orthorhombic ZrO2 (Pca2_1), Cr substitutional on Zr / HSE06 hybrid DFT (remark: less sure for a partly filled d or f shell; the host's gap may be too narrow; this method missed its lab check) / (-1/-2) charge transition level above the VBM 4.18 eV / (-1/-2) charge transition level below the CBM 1.34 eV
monoclinic HfZrO4 (Pc), Ga-vacancy pair (Ga_Hf–V_O), chemically ordered alloy, most stable configuration at every charge state / DD-r²SCAN (remark: its two charges lie on unlike sites or axes; not checked against measurements) / (+1/-1) charge transition level above the VBM 4.18 eV / pressure coefficient of the energy separation from the VBM up to the (+1/-1) level 13 meV/GPa / pressure derivative of the (+1/-1) level depth below the conduction-band minimum 1 meV/GPa
wurtzite ZnO (P6_3mc), Si substitutional on O / DD-RSH-CAM + a hydrogenic model with r²SCAN's band mass (remark: the host's gap may be too wide) / (+2/+1) charge transition level above the VBM 3.81 eV / (+2/+1) charge transition level below the CBM 0.13 eV / (+1/0) charge transition level above the VBM 3.91 eV / (+1/0) charge transition level below the CBM 0.03 eV
N on O's site in amorphous In-Ga-Zn oxide (In:Ga:Zn = 4:1:1), at an O site originally bonded to In at 2.12 Å, In at 2.15 Å, In at 2.17 Å, In at 2.20 Å / HSE06 (relaxed in HSE06) (remark: a learned potential made the glass; not checked against measurements, and a related check on crystals missed; one site in one model) / (+1/-1) charge transition level above the VBM 1.53 eV
substitutional O on the Bi site in freestanding BiOCl monolayer / r²SCAN+rVV10 with spin–orbit coupling (remark: such values missed their lab check) / (0/-1) charge transition level above the VBM 0.41 eV / (0/-1) charge transition level below the CBM 2.43 eV / (0/-1) transition level referenced to vacuum -7.32 eV / (-1/-2) charge transition level above the VBM 1.79 eV / (-1/-2) charge transition level below the CBM 1.05 eV / (-1/-2) transition level referenced to vacuum -5.94 eV
cubic Y2O3 (Ia-3), interstitial H next to interstitial H, in its lowest form at each charge / r2SCAN meta-GGA (remark: the pair may not be bound; not checked against measurements) / (+2/0) charge transition level above the VBM 2.33 eV / pressure coefficient of the energy separation from the VBM up to the (+2/0) level -2 meV/GPa / pressure derivative of the (+2/0) level depth below the conduction-band minimum 29 meV/GPa
monoclinic GaAl7N8 (Cm), Er substitutional on Ga, alloy with an ordered atomic arrangement / r²SCAN with HSE06 band edges + a polaron self-interaction correction (remark: the host's gap may be too narrow; 4f levels left out) / (+1/0) charge transition level above the VBM 0.40 eV / (+1/0) charge transition level below the CBM 4.83 eV
rutile SnO2 (P4_2/mnm), Nb substitutional on Sn / DD-RSH-CAM (remark: less sure for a partly filled d or f shell; the host's gap may be too wide; this method missed its lab check) / (+1/0) charge transition level above the VBM 3.99 eV / (+1/0) charge transition level below the CBM 0.16 eV
tantalum adatom on a free-standing trigonal-prismatic (2H) WSe2 monolayer / r²SCAN+rVV10 (remark: the same atoms are lower as another defect; such values missed their lab check) / (+1/0) charge transition level above the VBM 0.74 eV / (+1/0) charge transition level below the CBM 0.96 eV / (+1/0) transition level referenced to vacuum -4.61 eV / (0/-1) charge transition level above the VBM 1.51 eV / (0/-1) charge transition level below the CBM 0.19 eV / (0/-1) transition level referenced to vacuum -3.83 eV
α-AlF3 (R-3c), Sb substitutional on Al / DD-RSH-CAM (remark: the host's gap may be too wide) / (+2/0) charge transition level above the VBM 7.64 eV / (+2/0) charge transition level below the CBM 7.88 eV / (0/-2) charge transition level above the VBM 12.36 eV / (0/-2) charge transition level below the CBM 3.15 eV / (-2/-3) charge transition level above the VBM 13.81 eV / (-2/-3) charge transition level below the CBM 1.71 eV
excess Ru atom dissolved in OSG (SiCOH) with 1 methyl : 3 Si, most stable site in each amorphous cell, cell-averaged / DD-PBE0 on r²SCAN geometries (remark: not checked against measurements; the glass is a bond-switching model; this method may prefer other sites) / (+2/+1) charge transition level above the VBM 3.32 eV / (+1/0) charge transition level above the VBM 6.17 eV / (0/-1) charge transition level above the VBM 7.49 eV
3C-SiC, In substitutional on C / HSE06 hybrid DFT (remark: not checked against measurements) / (0/-1) charge transition level above the VBM 2.02 eV / (0/-1) charge transition level below the CBM 0.21 eV